| compound | space group | method | hole mass (harmonic mean over directions) [m_e] |
|---|---|---|---|
| cubic TaAlF6 | Fm-3m, No. 225 | WC | 0.949 |